V_O + F near the interface of a-Al₂O₃ on a-SiO₂, 0.5 Å deep in a-Al₂O₃, measured from interface 2 / HISS (remark: one site in one model; not checked against measurements) / binding energy with respect to atomic F (positive = exothermic binding), q = 0 → 0: 5.07 eV / energy released on binding a free F atom, with the Fermi level at the conduction-band minimum of amorphous Al₂O₃: 6.85 eV
zinc-blende SiC (3C, F-43m) with 6.25% Ti substitution on the C sublattice (3.0×10²¹ dopants/cm³), ordered doping, neutral 3m-symmetry centers, lattice parameters constrained to undoped r2SCAN values, excluding spin-orbit coupling / r2SCAN meta-GGA (remark: not checked against measurements; the conduction band edge is ill-defined) / shift of the lowest split CBM level upon doping: -2.910 eV / unfolding weight of the lowest-energy CBM sublevel: 7 % / ΔE of the second-lowest split CBM level (doped minus undoped): -0.648 eV / spectral weight carried by the second-lowest level arising from the conduction-band-edge splitting: 35 % / ΔE on doping (3rd-lowest sublevel of the split CB edge): 0.438 eV / percentage spectral weight of the third-lowest split CBM level: 42 %
α-cristobalite SiO₂(101) surface with a coverage of 4.9 Cl/nm², etch step (*O)2SiCl2 + HCl(g) → (*O)SiCl3 + *OH (HCl breaking the Si-O back bond; once the site has reacted with 1 HCl), cell area 1.63 nm² / r²SCAN+rVV10 (remark: this method missed its lab check on barriers) / energy barrier from the adsorbed reactants to the transition state: 1.56 eV / transition state energy E_TS referenced to the free reactants: 1.41 eV / energy barrier for the reverse reaction: 0.48 eV / effective activation energy E_a,eff (greatest rise from any state to any later state): 1.56 eV
amorphous indium gallium zinc oxide with an atomic ratio of In:Ga:Zn = 3:1:1, Zn atom (bonded to 4 O; 3.85 Å from the defect) at an O vacancy holding two H (charge 0; as two H on metals; the missing O was bonded to 1 In and 2 Ga; nearest metals Ga at 2.0 Å, Ga at 2.2 Å, In at 2.7 Å, In at 3.4 Å and In at 3.6 Å) / r2SCAN meta-GGA (remark: not checked against measurements; a learned potential made the glass; with the core hole its sign may differ) / initial-state Zn 1s core-level binding energy shift relative to the Zn average in the defect-free film: -0.21 eV / Zn 1s binding energy shift in the initial-state approximation, relative to the same atom without the defect: 0.14 eV
the reaction MoO2Cl2* + H* → MoO2Cl* + HCl* on Si-terminated Mo3Si(110) precovered with 14.8 H per nm², 1.35 nm² cell / RPBE//rev-vdW-DF2 (remark: the layer rearranges into a higher form than its reference, and a lower one may exist) / ΔE_TS relative to the clean surface (gas-phase reference for both): 0.37 eV
gaseous GaCpMe2, name: (cyclopentadienyl)dimethylgallium / r²SCAN-D4//ωB97X-D3(BJ) (remark: not checked against measurements) / electron affinity E(optimized neutral) − E(optimized anion): 0.24 eV / VDE (anion): 1.24 eV
SiH₄(a) → SiH₃(a) + H(a) on Si-terminated NiSi₂(111) predosed to a coverage of 7.8 Cl atoms/nm², supercell area of 1.15 nm² / RPBE//rev-vdW-DF2 (remark: the surface itself rearranges; the layer rearranges into a higher form than its reference, and a lower one may exist) / E_a from the adsorbed reactant: 2.67 eV / E_a,rev (from separately adsorbed products): 0.70 eV / transition-state energy relative to the gas-phase reactant: 2.73 eV / ΔE_TS relative to the clean surface (gas-phase reference for both): 1.67 eV
SiH₃CH₃ adsorbate on a tetragonal WSi₂(112) slab with Si termination and a pre-existing O adlayer of 12.9 atoms nm⁻², supercell area of 1.24 nm² / rev-vdW-DF2 (remark: the surface itself rearranges; may include a further rebuilding of the surface) / nearest-neighbour H_ads–Si_surf distance: 1.80 Å / length of the C–H bond in the adsorbed state: 1.10 Å / length of the C–Si bond in the adsorbed state: 1.86 Å / r_max(Si–H), adsorbate-internal bonds: 1.55 Å
amorphous indium gallium zinc oxide with an atomic ratio of In:Ga:Zn = 1:3:6, Ga atom (neighbours O at 1.79, 1.84, 1.84 and 1.89 Å; nearest metal Ga at 3.00 Å; 3.64 Å from the defect) at an O vacancy (charge +2; the missing O was bonded to 1 Ga and 3 Zn; nearest metals Zn at 1.7 Å, Ga at 2.3 Å, Ga at 2.6 Å, Zn at 2.8 Å and Zn at 2.8 Å) / LAK ΔSCF on r²SCAN geometries (remark: not checked against measurements; a learned potential made the glass; includes a lasting rearrangement of the glass; without the cell's charged background, about 0.2 eV higher per unit of positive charge) / E_B(Ga 2p) − ⟨E_B(Ga 2p, defect-free film)⟩: -0.20 eV
the reaction cyclo[CH2CH2CH2CHCH]* → cyclo[CH2CH2CHCHCH]* + H* on Al-terminated D023-ZrAl3(110) / rev-vdW-DF2 (remark: not checked against measurements) / reaction energy for separately adsorbed reactants and products: 0.15 eV
amorphous indium gallium zinc oxide with an atomic ratio of In:Ga:Zn = 3:2:1, O atom (bonded to 2 In and 1 Ga; 3.78 Å from the defect) at interstitial H (charge +1; as a hydroxyl; nearest metals In at 2.6 Å, In at 2.6 Å, Ga at 2.6 Å, Ga at 2.7 Å and In at 3.0 Å) / r2SCAN meta-GGA (remark: not checked against measurements; a learned potential made the glass; without the cell's charged background, about 0.2 eV higher per unit of positive charge; with the core hole its sign may differ) / initial-state O 1s core-level binding energy shift relative to the O average in the defect-free film: -0.37 eV / O 1s binding energy shift in the initial-state approximation, relative to the same atom without the defect: 0.18 eV
HCHO adsorbed on Mo(110) precovered with 10.7 F per nm², 1.12 nm² cell / rev-vdW-DF2 (remark: the layer rearranges into a higher form than its reference, and a lower one may exist; the layer has a lower arrangement that the search missed) / nearest-neighbour C_ads–Mo_surf distance: 2.31 Å / nearest-neighbour H_ads–Mo_surf distance: 2.05 Å / nearest-neighbour O_ads–Mo_surf distance: 2.08 Å / r_max(C–H), adsorbate-internal bonds: 1.16 Å / length of the C–O bond in the adsorbed state: 1.42 Å
adsorbate-free 4H-SiC(11-20), etch step Cl2(g) → 2 Cl (each on 1 Si) (Cl2 breaking its Cl-Cl bond), 1.07 nm² supercell / rev-vdW-DF2//r²SCAN+rVV10 (remark: not checked against measurements) / adsorption energy of the unreacted molecule (negative = exothermic): -0.71 eV
p(2×2) asymmetric-dimer phase of clean Si₀.₅Ge₀.₅(100), surface Si atom (bonded to 2 Si and Ge, and to C of the adsorbate; 0.4 Å below the adsorbate-free surface's top heavy atom) beside reacted Pt(MeCp)Me3 (split into C8H13Pt (on Ge and Si) and CH3 (on Si)), surface coverage 0.82 nm⁻² / r²SCAN ΔSCF on r²SCAN+rVV10 geometries (remark: its lab check passed, but had no case like this; one random arrangement of the alloy; other products may be lower) / Si 2p3/2 binding energy (referenced to the vacuum level of the adsorbate-free surface, calibrated to one measured line): 104.07 eV / silicon 2p3/2 core-electron binding energy shift (ΔCEBE) from the same level in the substrate: -0.14 eV / initial-state term of ΔE_B(Si 2p3/2) relative to the substrate line: -0.31 eV / final-state component of the Si 2p3/2 CLS (referenced to the substrate line): 0.17 eV
trigonal NV₂ [P-31m], Beᵢ / r2SCAN meta-GGA / Bader charge on Be: 0.38 e / Be magnetic moment: 0 μ_B / relaxation volume: 7.4 Å^3 / d_min(Be-V): 2.09 Å / d_min(Be-N): 2.29 Å
amorphous In-Ga-Zn oxide (In:Ga:Zn = 4:1:1), O atom (bonded to 3 In and 1 Zn; 3.95 Å from the defect) at an O vacancy with one H 4.1 Å away (charge -1; as H on metal; the missing O was bonded to 3 In and 1 Ga; the metals nearest to the vacant site are In at 1.6 Å, In at 1.7 Å, In at 2.5 Å, In at 3.3 Å and In at 3.4 Å) / r2SCAN meta-GGA (remark: not checked against measurements; a learned potential made the glass; it may ionize in a larger cell; metals trap two of the electrons, and in HSE06 such forms are almost never as stable as charge +1; without the cell's charged background, about 0.2 eV higher per unit of positive charge; with the core hole its sign may differ) / initial-state O 1s core-level binding energy shift relative to the O average in the defect-free film: 0.25 eV / O 1s binding energy shift in the initial-state approximation, relative to the same atom without the defect: 0.12 eV
m-O₂Zr, Nb_Zr-C_O pair, charge -2, spin 1/2, on the O site with 4 Zr at a mean 2.21 Å, about C1 symmetry, nucleus: O with 2 Zr at 2.05 to 2.12 Å and 1 Nb at 2.10 Å, 2.1 Å from the atom with the most spin / DD-PBE0 on HSE06 geometries / isotropic part of the ¹⁷O hyperfine tensor: 3.75 MHz / A_dip(¹⁷O) (A∥ = A_iso + 2A_dip): -2.45 MHz / C_Q(¹⁷O): -1.52 MHz / site spin magnetisation (Voronoi-cell integration): 0.035 electrons
amorphous indium gallium zinc oxide with an atomic ratio of In:Ga:Zn = 2:1:2, Zn atom (bonded to 4 O; 1.98 Å from the defect) at an O vacancy (charge +2; the missing O was bonded to 1 In, 1 Ga and 1 Zn; nearest metals Ga at 1.9 Å, Zn at 2.0 Å, In at 2.6 Å, Ga at 3.3 Å and Ga at 3.3 Å) / r2SCAN meta-GGA (remark: not checked against measurements; a learned potential made the glass; includes a lasting rearrangement of the glass; without the cell's charged background, about 0.2 eV higher per unit of positive charge; with the core hole its sign may differ) / initial-state Zn 1s core-level binding energy shift relative to the Zn average in the defect-free film: -0.02 eV / Zn 1s binding energy shift in the initial-state approximation, relative to the same atom without the defect: 0.10 eV
the aqueous cleavage of the Ga-N bond of Ga(OH)2(H2O)-NHGa(OH)2(H2O) (a cluster model of GaN) by acetic acid, 3 further explicit waters, etchant at 1 mol/L, a path on which the metal first binds the new group / ωB97M-V/SMD//B3LYP-D4 (remark: this method missed its lab check; includes the metal's uptake of water; the metal may hold too few waters; forms with a further bridge, which can be much lower, were left out) / electronic energy change from the isolated reactants to the product complex: -111.0 kJ/mol
reaction Al(N(CH3)2)2(Me-amd)* → Al(N(CH3)2)(Me-amd)* + N(CH3)2* on Al/Cu-terminated θ-CuAl2(101), Me-amd: N,N'-dimethylacetamidinate / optB88-vdW//rev-vdW-DF2 (remark: the same calculation in rev-vdW-DF2 missed its lab check) / E_a from the adsorbed reactant: 0.67 eV / transition-state energy relative to the gas-phase reactant: -1.71 eV
interstitial H in amorphous In2O3 (in cells of 150 atoms) / DD-PBE0 + transition-state theory with r²SCAN prefactors (remark: a learned potential made the glass; the activation energy is too high, to judge by measurements on In-Ga-Zn oxides) / sample-to-sample standard deviation of the diffusion activation energy, charge +1, 100–400 °C: 0.15 eV
the aqueous half-reaction [Cu(NH2OH)3(H2O)3]²⁺ + e⁻ ⇌ [Cu(NH2OH)3]⁺ + 3 H2O, ligand, in any protonation state: hydroxylamine / r²SCAN-D4/SMD//B3LYP-D4 with no outer waters and a literature proton hydration energy (remark: the same calculation in ωB97M-V/SMD missed its lab check; the method's mean absolute error on like measurements is 0.26 V) / standard reduction potential E° versus the standard hydrogen electrode: 0.16 V
MFM capacitor at V = 0 (film: Pca21 Hf₀.₅Zr₀.₅O₂ (001), both electrodes: Mo (110)), 8 cation planes thick, ordered alloy, bcc Mo strained to fit the film, abrupt single-domain model, polarization counted from cubic fluorite, with 1/2 O removed and 1/2 N added for each outermost cation at its top interface, at the bottom electrode / r²SCAN+rVV10 (remark: this method missed its lab check; includes any change in the interface's bonding) / n-type Schottky barrier for P away from the electrode relative to P toward it: 0.04 eV / effective screening length of the metal–ferroelectric interface: 0.003 Å
shorted capacitor of polar (Pca21) Hf0.5Zr0.5O2 (001) on Ti-ended TiN(111) and under Pd(111), 8 cation planes thick, ordered alloy, rock-salt TiN and fcc Pd strained to fit the film, abrupt single-domain model, polarization counted from cubic fluorite, polarized toward the top interface, at the interface that the polarization points away from / r²SCAN+rVV10 (remark: not checked against measurements; the top electrode is strained by up to 5.4%) / areal number density of film Hf to electrode Ti contacts: 13.9 per nm² / shortest Hf(film)–Ti(electrode) distance: 3.00 Å / interatomic distance averaged over Hf(film)···Ti(electrode) contacts: 3.50 Å